Computed values

K3ScSe6Y2 in No. 12 was studied in r2SCAN+rVV10 shifted to the HSE06 gap, where its refractive index at long wavelengths equals 2.30, its electronic permittivity equals 5.30, its refractive index at 589 nm equals 2.46, its birefringence at long wavelengths equals 0.132, its birefringence at 589 nm equals 0.188 and its Abbe number equals 10.

Within r2SCAN+rVV10, AcK2NpSe4 in No. 10 is found to have a hole mass (along b) of 0.32 m_e.

Ba2Cu4Ge3In in No. 115 was studied in DFT (r2SCAN), where its electrons per atom (filled shells, Ba 5p) equals 6.0, its band centre from the Fermi level (filled shells, Ba 5p) equals -13.11 eV, its electrons per atom (filled shells, Cu 3d) equals 9.7, its band centre from the Fermi level (filled shells, Cu 3d) equals -3.03 eV, its electrons per atom (filled shells, In 5s) equals 1.4 and its band centre from the Fermi level (filled shells, In 5s) equals -5.36 eV.

Ag2FPd in No. 187 was studied in DFT (r2SCAN), where its states at the Fermi level equals 0.29 per eV per atom.

Within DFT (r2SCAN), PrPtAl in Pnma is found to have a nearest neighbours (Pt–Al) of 2.60 Å and a nearest neighbours (Pr–Pt) of 2.94 Å.

Cl3GeLi in No. 160 was studied in r2SCAN+rVV10, where its nearest neighbours (Ge–Cl) equals 2.36 Å and its nearest neighbours (Li–Cl) equals 2.45 Å.

Li2AgF4 in C2/c was studied in r2SCAN shifted to the HSE06 gap, where its refractive index at long wavelengths equals 1.63, its electronic permittivity equals 2.65, its refractive index at 589 nm equals 1.69, its birefringence at long wavelengths equals 0.230, its birefringence at 589 nm equals 0.296 and its Abbe number equals 10.

Within DFT (r2SCAN), Hf2InW in No. 123 is found to have a reflectance (450 nm) of 47 %, a reflectance (550 nm) of 49 %, a reflectance (633 nm) of 49 % and a reflectance (650 nm) of 49 %.

Within DFT (r2SCAN), Al5PbRa5 in No. 187 is found to have a states at Fermi level with spin-orbit coupling of 0.38 per eV per atom.

Within DFT (r2SCAN), CoGeTm in No. 62 is found to have a resistivity times mean free path along worst axis of 56.8 ×10⁻¹⁶ Ω m².

Within DFT (r2SCAN), AlInLa in No. 62 is found to have an electrons per atom (filled shells, La 5d) of 2.2, a band centre from the Fermi level (filled shells, La 5d) of -1.77 eV, an electrons per atom (filled shells, La 4f) of 0.1, a band centre from the Fermi level (filled shells, La 4f) of -1.40 eV, an electrons per atom (filled shells, In 5s) of 1.0 and a band centre from the Fermi level (filled shells, In 5s) of -5.94 eV.

Br6KMnSr in No. 163 was studied in r2SCAN+U+rVV10, where its magnetisation equals 0.15 T and its spin polarisation at Fermi level equals 100 %.